Computed values

Q: What does r2SCAN+rVV10//rev-vdW-DF2 give for the dechlorination step TiCpCl3* + Al(CH3)2* → TiCpCl2* + Al(CH3)2Cl* on the Al termination of Al3Ti(110) (remark: this method puts whole depositions too far uphill; may include the slab's own magnetism; an adsorbate has partly split)?
A: The energy of reaction with all species adsorbed separately is -0.77 eV.

Q: What does r2SCAN+rVV10//rev-vdW-DF2 give for the reaction CH3CHCH* → CH2CHCH* + H* on Al/Co-terminated CoAl(110) (remark: not checked against measurements; the slab's lower magnetic state isn't used)?
A: The energy of reaction with all species adsorbed separately is -0.17 eV.

Task: estimate the HSE06-D3(BJ)//r2SCAN+rVV10 result for the reaction O-H* + HfCl4 → O-HfCl3* + HCl at a full inhibitor layer of acetic acid (bound by AcOH + OH* → C2H3O2* + H2O; 4.1 per nm²), less one molecule per cell, on a-MoO3 with 4.1 OH/nm² (Mo native oxide model) (1.46 nm² cell) (remark: not checked against measurements; a structure isn't fully relaxed; one patch of a glass that a learned potential made; the reference layer relaxed to a lower form).
Answer: overall reaction energy, separated reactants to separated products -0.88 eV

Task: estimate the PBE0-D3(BJ) on r2SCAN+rVV10 geometries result for the reaction Al-O + HF → Al-F + H-O of one molecule with one Al-O bond in amorphous Al2O3 (at one 1.91 Å bond picked as typical, with the attacked Al bonded to 5 O, and the leaving O to 4 Al at angles of 91°, 92° and 156° to the bond) (remark: the same calculation in r2SCAN+rVV10 missed its lab check on reaction energies; a learned potential made the glass; the search is unsure in glasses with a metal; the molecule splits at another bond first; the attacked bond doesn't fully break).
Answer: ΔE_r with respect to the isolated gas molecule and the empty glass host (exothermic if < 0) 0.32 eV